Calculated properties

Crystal & Symmetry & Theory & Result \\
\hline
GaZnAu & F-43m & r2SCAN meta-GGA & volume 18.4 Å³ per atom \\
Pt$_{3}$VY$_{2}$Ge$_{4}$ & P-4m2 & r2SCAN meta-GGA & sizes of spin moments (with spin-orbit coupling, V) 2.02 μB \\